First-principles data

Formula & Space group & Theory & ΔEf [eV per atom] \\
\hline
Sr4Pb4Si3Ge & Pm & PBEsol & -0.28 \\
BaCoRhGe2 & I-4m2 & PBEsol & -0.56 \\